DFT results

r2SCAN gives Ca2Ni3Ga9 [C2/c] a mean Bader basin volume (Ca) of 12.7 Å³, a mean Bader basin volume (Ni) of 14.9 Å³ and a mean Bader basin volume (Ga) of 16.7 Å³.